{"compound": "hydroxylated rutile SnO2(110), with 4.7 terminal OH and 4.7 bridging OH per nm²", "system": "reaction O-[C3H9Si]* + MoO2Cl2 → O-MoO2Cl* + [C3H9Si]Cl at a full inhibitor layer of (dimethylamino)trimethylsilane (bound by SiMe3(NMe2) + H* → SiC3H9* + C2H7N; 2.3 per nm²), 1.29 nm² supercell, gas pressure 10 Pa", "method": "transition-state theory on r²SCAN+rVV10", "remark": "not checked against measurements; an unconfirmed saddle; sensitive to the slab's thickness; with estimated vibrations", "log₁₀ of the net reaction rate per surface site (s⁻¹) at 250 °C, side reactions ignored": -17.5, "log₁₀ of the net reaction rate per surface site (s⁻¹) at 400 °C, side reactions ignored": -13.7, "log₁₀ of the net reaction rate per surface site (s⁻¹) at 550 °C, side reactions ignored": -11.2}
{"compound": "bare TiN(100)", "system": "reaction Co(CO)3(NO) → O* + C3CoNO3* at a full inhibitor layer of butanethiol (bound by BuSH → C4H9S* + ½ H2; 5.6 per nm²), 1.78 nm² cell, gas at 10 Pa", "method": "transition-state theory on optB88-vdW//r²SCAN+rVV10", "remark": "not checked against measurements; a higher saddle may lie on the way; an unconfirmed saddle; the inhibitors move aside, over an unknown barrier; the reference layer relaxed to a lower form; with estimated vibrations", "log kb (base 10, backward reaction, s⁻¹) at 250 °C": -1.4, "log10 of the reactive sticking probability at 250 °C": -28.3}
{"compound": "amorphous HfO2 with 6.7 OH/nm²", "system": "reaction O-H* + Hf(NMe2)4 → O-Hf(NMe2)3* + HNMe2 (Hf(NMe2)4 = tetrakis(dimethylamido)hafnium) at a full inhibitor layer of (3-aminopropyl)triethoxysilane (bound by APTES + H* → SiC7H18NO2* + C2H6O; 1.7 per nm²), 1.19 nm² supercell, gas pressure 10 Pa", "method": "transition-state theory on HSE06-D3(BJ)//r²SCAN+rVV10", "remark": "not checked against measurements; from a constrained structure, not a true saddle; one patch of a glass that a learned potential made; the separated products may be too high; the true top may be higher; with estimated vibrations", "log₁₀ of the net reaction rate per surface site (s⁻¹) at 150 °C, side reactions ignored": -16.4, "log₁₀ of the net reaction rate per surface site (s⁻¹) at 250 °C, side reactions ignored": -14.3, "log₁₀ of the net reaction rate per surface site (s⁻¹) at 350 °C, side reactions ignored": -12.9}
{"compound": "clean Cu(111)", "system": "reaction [C9H16N2]* + Ru(tmm)(CO)3 → [C9H16N2]Ru(tmm)(CO)2* + CO (Ru(tmm)(CO)3 = tricarbonyl(trimethylenemethane)ruthenium) at a full inhibitor layer of 1,3-diisopropylimidazol-2-ylidene (bound by IiPr → IiPr*; 1.3 per nm²), 1.48 nm² surface unit cell", "method": "r²SCAN+rVV10", "remark": "not checked against measurements; from a constrained structure, not a true saddle", "transition-state energy relative to the separated reactants [eV]": 3.48, "Ea from the adsorbed state [eV]": 3.96}
{"compound": "amorphous SiO2 with 4.1 OH/nm²", "system": "reaction O-H* + Cu(hfac)2 → O-Cu(hfac)* + Hhfac (Cu(hfac)2 = bis(hexafluoroacetylacetonato)copper) at a full inhibitor layer of (dimethylamino)trimethylsilane (bound by SiMe3(NMe2) + H* → SiC3H9* + C2H7N; 2.8 per nm²), less one molecule per cell,, 1.45 nm² surface unit cell", "method": "ωB97M-V//r²SCAN+rVV10", "remark": "not checked against measurements; one patch of a glass that a learned potential made; the slab has a lower form", "energy of the adsorbed products relative to the separated reactants [eV]": 0.02, "reaction energy between isolated reactants and isolated products [eV]": 0.75}
{"compound": "amorphous Al2O3 surface with 7.2 F atoms per nm²", "system": "reaction Ru(tmm)(CO)3 → Ru(tmm)(CO)2* + CO (Ru(tmm)(CO)3 = tricarbonyl(trimethylenemethane)ruthenium) at a full inhibitor layer of aniline (bound by aniline → aniline*; 0.9 per nm²), 1.11 nm² surface unit cell", "method": "r²SCAN+rVV10", "remark": "not checked against measurements; an unconfirmed saddle; one patch of a glass that a learned potential made; the slab has a lower form", "transition-state energy relative to the separated reactants [eV]": 1.11, "Ea from the adsorbed state [eV]": 1.85, "shift of the transition-state energy by the inhibitor, inhibited less uninhibited surface, each at its best site [eV]": 0.62}
{"compound": "bare W(110)", "system": "MoF6 adsorbed on a full inhibitor layer of butanethiol (bound by BuSH → C4H9S* + ½ H2; 6.1 per nm²), 1.48 nm² cell", "method": "rev-vdW-DF2//r²SCAN+rVV10", "remark": "not checked against measurements; the adsorbed precursor is ionized, so this holds only at about one per cell", "adsorption energy for molecular (undissociated) adsorption, negative if favourable [eV]": -1.34}
{"compound": "MoO2Br2-reacted AlN(0001) (N-H* → N-MoO2Br*, HBr byproduct) with an initial termination of NH2 on 3/4 and NH3 on 1/4 of the top Al sites", "system": "reaction MoO2Br* + H2 → MoHO2* + HBr, 1.00 nm² supercell, gas pressure 10 Pa", "method": "transition-state theory on r²SCAN+rVV10", "remark": "not checked against measurements; an unconfirmed saddle; the adsorbed by-product has given its proton to another atom; the polar slab has an unscreened field; the precursor's own reaction is doubtful; with estimated vibrations", "log kb (base 10, backward reaction, s⁻¹) at 250 °C": 12.0}
{"compound": "4H-SiC(0001), with one OH on each top Si atom", "system": "reaction O-H* + Mo(PhEt)2 → O-Mo(PhEt)(PhEt·H)* (Mo(PhEt)2 = bis(ethylbenzene)molybdenum), 0.98 nm² cell", "method": "HSE06-D3(BJ)//r²SCAN+rVV10", "remark": "r2SCAN+rVV10 missed its lab check on barriers; a lower path may exist; crowded by its periodic images; on the hexagonally stacked one of this polytype's two terraces", "transition-state energy relative to the separated reactants [eV]": 1.64}
{"compound": "hydroxylated hexagonal La2O3(0001) (10.0 OH/nm²)", "system": "reaction O-H* + Ru(EtCp)2 → O-Ru(EtCp)* + EtCpH (Ru(EtCp)2 = bis(ethylcyclopentadienyl)ruthenium) at a full inhibitor layer of aniline (bound by aniline + OH* → C6H6N* + H2O; 3.3 per nm²), 1.20 nm² surface unit cell", "method": "optB88-vdW//r²SCAN+rVV10", "remark": "not checked against measurements; from a constrained structure, not a true saddle; the slab has a lower form; the surface has many forms, and lower ones may exist", "transition-state energy relative to the separated reactants [eV]": 4.62, "Ea from the adsorbed state [eV]": 5.61, "shift of the transition-state energy by the inhibitor, inhibited less uninhibited surface, each at its best site [eV]": 3.53}
{"compound": "adsorbate-free (111) surface of CoSi2 whose outermost trilayer is Si-Co-Si", "system": "reaction Ru(tmm)(CO)3 → Ru(tmm)(CO)2* + CO* (with further changes of bonds; Ru(tmm)(CO)3 = tricarbonyl(trimethylenemethane)ruthenium), 1.10 nm² supercell, gas pressure 10 Pa", "method": "transition-state theory on rev-vdW-DF2//r²SCAN+rVV10", "remark": "this method missed its lab check on sticking probabilities; a higher saddle may lie on the way; a lower path may exist; a lower, reacted state exists; includes a rearrangement of the surface; other bonds change too; the adsorbed molecule has a nearly broken bond; the product can fall back, so it assumes a further step that takes 1 s", "log₁₀ of the net reaction rate per surface site (s⁻¹) at 150 °C, side reactions ignored": 0.0, "log₁₀ of the net reaction rate per surface site (s⁻¹) at 250 °C, side reactions ignored": 0.1, "log₁₀ of the net reaction rate per surface site (s⁻¹) at 350 °C, side reactions ignored": 0.2, "log₁₀ of the net reaction rate per surface site (s⁻¹) at 450 °C, side reactions ignored": 0.2}
{"compound": "wurtzite CoO(0001) with 5.7 bridging OH per nm² (a model of cobalt's native oxide)", "system": "reaction Ru(tmm)(CO)3 → Ru(tmm)(CO)2* + CO (Ru(tmm)(CO)3 = tricarbonyl(trimethylenemethane)ruthenium) at a full inhibitor layer of butanethiol (bound by BuSH + OH* → C4H9S* + H2O; 5.7 per nm²), less one molecule per cell,, 1.40 nm² cell, gas at 10 Pa", "method": "transition-state theory on optB88-vdW//r²SCAN+rVV10", "remark": "not checked against measurements; a higher saddle may lie on the way; other bonds change too; this method nearly closes the oxide's gap; with estimated vibrations", "log₁₀ of the net reaction rate per surface site (s⁻¹) at 150 °C, side reactions ignored": -33.0, "log₁₀ of the net reaction rate per surface site (s⁻¹) at 250 °C, side reactions ignored": -26.8, "log₁₀ of the net reaction rate per surface site (s⁻¹) at 350 °C, side reactions ignored": -22.6}
{"compound": "clean Co(0001)", "system": "trimethoxy(propyl)silane adsorbed, 1.47 nm² surface unit cell", "method": "r²SCAN+rVV10", "adsorption energy for molecular (undissociated) adsorption, negative if favourable [eV]": -1.50}
{"compound": "(0001) surface of β-Si3N4 bearing 6.0 Si-H bonds and 6.0 NH groups per square nanometer", "system": "reaction Si-H* + MoCl5 → Si-Cl* + MoHCl4, 1.50 nm² surface unit cell", "method": "rev-vdW-DF2//r²SCAN+rVV10", "remark": "not checked against measurements", "energy of the adsorbed products relative to the separated reactants [eV]": -0.63, "reaction energy between isolated reactants and isolated products [eV]": -0.23, "ΔE_des (gaseous product) [eV]": 0.40}
{"compound": "Ge(100)-(2×1), with one H on each dimer atom", "system": "MoOCl4 adsorbed, 1.28 nm² cell", "method": "r²SCAN+rVV10", "remark": "an electron probably moves on adsorption", "adsorption-induced change in cell dipole moment, positive with the positive end outward [e Å]": -0.97, "shift in the adsorption energy due to zero-point vibrations [eV]": 0.00, "harmonic adsorption entropy at 250 °C and 1 bar [J/(mol K)]": -159}
{"compound": "hydroxylated wurtzite ZnO(0001), with 5.6 bridging OH per nm²", "system": "reaction MoO2Cl2 → MoO2Cl* + Cl* at a full inhibitor layer of (dimethylamino)trimethylsilane (bound by SiMe3(NMe2) + H* → SiC3H9* + C2H7N; 2.8 per nm²), less one molecule per cell,, 1.44 nm² cell", "method": "r²SCAN+rVV10", "remark": "not checked against measurements; the polar slab has an unscreened field", "transition-state energy relative to the separated reactants [eV]": -1.97, "Ea from the adsorbed state [eV]": 0.41, "shift of the transition-state energy by the inhibitor, inhibited less uninhibited surface, each at its best site [eV]": 1.45, "energy of the adsorbed products relative to the separated reactants [eV]": -2.61}